## InN(11-20) surface without adsorbates, reaction InCH3(g) → InCH3* (adsorption of a growth species), 1.40 nm² supercell
RPBE//r²SCAN+rVV10 results
remark: not checked against measurements
adsorption energy E_ad (more negative means stronger binding): -1.25 eV

## InAs(110) surface without adsorbates, reaction GaCl(g) → GaCl* (adsorption of a growth species), 1.57 nm² supercell
rev-vdW-DF2//r²SCAN+rVV10 results
remark: not checked against measurements
adsorption energy E_ad (more negative means stronger binding): -1.12 eV